Calculated properties

r2SCAN+rVV10 gives a Pca2_1 Hf₀.₅Zr₀.₅O₂ (011) slab in vacuum (8 cation layers) (polar axis c, Hf and Zr in alternate planes, with 1 × (O²⁻ added on the positive face and O²⁻ taken off on the negative face) per 37 Å² cell) (remark: not checked against measurements; includes the effect of the field from its faces' net charge; it may have no barrier to the lower form; rough, as the bare film leaves this phase; only metastable) a per-pair energy of adding charges to the surfaces of the bare film (negative means energetically favourable) of 1.628 eV.
detailed balance with unit sticking on r2SCAN+rVV10//rev-vdW-DF2 gives C₂H₂ adsorbed on the Rh (211) facet (remark: the same calculation in rev-vdW-DF2 missed its lab check on binding energies; the slab's lower magnetic state isn't used) a log10 k_des(200 °C) in s⁻¹ of -19.7, a log10 k_des(300 °C) in s⁻¹ of -13.3 and a log10 k_des(400 °C) in s⁻¹ of -8.8.
RPBE-D3//r2SCAN+rVV10 predicts that H₂(ads) on bare β-phase Ga₂O₃(010) (molecular adsorbate, areal density 0.73 nm⁻²) (remark: the surface is metastable, as it has a lower form; at best metastable, as a reacted form is lower in r2SCAN+rVV10) has an adsorption energy, negative when adsorption is favourable of -0.15 eV.
HSE predicts that Sb on Si's site next to a vacancy of Si in diamond cubic Si in Fd-3m (charge 0, spin 1/2, about Cs symmetry, nucleus: Si with 3 Si at 2.34 to 2.35 Å and 1 Sb at 2.59 Å, 6.02 Å from the atom with the most spin) (remark: the ground state is unsure; the isotropic part lacks core polarization) has an eigenvalue of A(²⁹Si) closest to zero of -11.4 MHz, a median-magnitude eigenvalue of A(²⁹Si) of -11.7 MHz and a ²⁹Si principal hyperfine coupling constant of largest magnitude of -26.5 MHz.